crystal  space group  system  theory  remark  result
SiZr2 (101) surface  I4/mcm  10.3 Å thick film  PBEsol  -  DOS within ~0.2 eV of E_F 0.790 states/eV per atom
CdSnAs2  R-3m  (11-20) surface, 6.0 Å film  r2SCAN  -  DOS within ~0.2 eV of E_F 0.792 states/eV per atom
Hf2Se6V  C2/m  2D sheet, 2 monolayers  PBE+D3(BJ)  -  DOS within ~0.2 eV of E_F 0.468 states/eV per atom; spin polarisation of the electronic states near the Fermi level 79.93 %; largest on-site spin moment 1.214 Bohr magnetons
rutile CrO2 (001) surface  P42/mnm  7.2 Å thick film  PBEsol  doubtful  DOS within ~0.2 eV of E_F 0.167 states/eV per atom; largest on-site spin moment 1.974 Bohr magnetons
fluorite-type PtAl2  Fm-3m  (111) surface, 13.6 Å film  PBEsol+SOC  -  DOS within ~0.2 eV of E_F 0.436 states/eV per atom
ordered In0.5Ga0.5Sb (010) surface  Cm  8.5 Å thick film  PBEsol  -  DOS within ~0.2 eV of E_F 0.352 states/eV per atom
Cu2Sb2Sr  P4/nmm  -  optB88-vdW  -  DOS within ~0.2 eV of E_F 0.325 states/eV per atom
1T-TiSe2  P-3m1  -  LDA (VWN)  -  DOS within ~0.2 eV of E_F 0.327 states/eV per atom; average v_F 4.257 10⁵ m/s
Ge2PbSi (010) surface  Pmn21  8.5 Å thick film  r²SCAN+SOC  -  DOS within ~0.2 eV of E_F 0.265 states/eV per atom
GeMoSi  I4mm  -  PBE  -  DOS within ~0.2 eV of E_F 0.121 states/eV per atom
ordered Hf0.5Zr0.5C  P4/mmm  -  PBE  -  DOS within ~0.2 eV of E_F 0.141 states/eV per atom
AlCuSe2  Amm2  2D sheet, 3 monolayers  rev-vdW-DF2  -  DOS within ~0.2 eV of E_F 0.198 states/eV per atom
LaTe3  Cmcm  2D sheet, 2 monolayers  vdW-DF-C09  doubtful  DOS within ~0.2 eV of E_F 0.277 states/eV per atom
ReRu (10-10) surface  P-3m1  7.1 Å thick film  PBE  -  DOS within ~0.2 eV of E_F 0.972 states/eV per atom
C2SiV (11-20) surface  P3m1  7.8 Å thick film  PBEsol  -  DOS within ~0.2 eV of E_F 0.356 states/eV per atom
Ge2NiPd (100) surface  Pmn21  7.0 Å thick film  RPBE  -  DOS within ~0.2 eV of E_F 0.464 states/eV per atom
AuIn (110) surface  P4/mmm  13.0 Å thick film  WC  doubtful  DOS within ~0.2 eV of E_F 0.305 states/eV per atom
PtSe2Te2Ti  Pm  2D sheet, 1 layer thick  rev-vdW-DF2  -  DOS within ~0.2 eV of E_F 0.348 states/eV per atom
AlCu3  Pmmn  -  LDA  -  DOS within ~0.2 eV of E_F 0.324 states/eV per atom
NiCuSe2S2  P2/m  -  LDA  -  DOS within ~0.2 eV of E_F 0.548 states/eV per atom
marcasite-type CuSe2 (010) surface  -  12.5 Å thick film  PBE  -  DOS within ~0.2 eV of E_F 0.528 states/eV per atom
Al2Ga (001) surface  Immm  4.3 Å thick film  r2SCAN  -  DOS within ~0.2 eV of E_F 0.401 states/eV per atom
N6Ti5V (100) surface  C2/m  18.8 Å thick film  r2SCAN  -  DOS within ~0.2 eV of E_F 0.452 states/eV per atom
Y4AgHg2In  R-3m  (11-20) surface, 5.2 Å film  PBEsol  doubtful  DOS within ~0.2 eV of E_F 1.268 states/eV per atom